a collision-limit estimate on r2SCAN-D4//PBE0-D3(BJ) with Lindemann falloff run on gas-phase reaction RuH2(PF3)4 → RuH2(PF3)3 + PF3 (remark: not checked against measurements) finished: log10(k_max / s⁻¹) at 300 °C in 100 Pa N₂, with k_max an upper bound on the rate constant = 1.8
a collision-limit estimate on PBE0-D3(BJ) with Lindemann falloff run on gas-phase reaction Cu(P(CH3)3)Cp → CuCp + P(CH3)3 (remark: not checked against measurements) finished: log10(k_max / s⁻¹) at 300 °C in 100 Pa N₂, with k_max an upper bound on the rate constant = -2.7
a collision-limit estimate on ωB97M(2)//PBE0-D3(BJ) with Lindemann falloff run on gas-phase reaction CH2CCHCHCHCCH → CH2CCCHCHCCH + H (remark: not checked against measurements) finished: log10(k_max / s⁻¹) at 300 °C in 100 Pa N₂, with k_max an upper bound on the rate constant = -15.9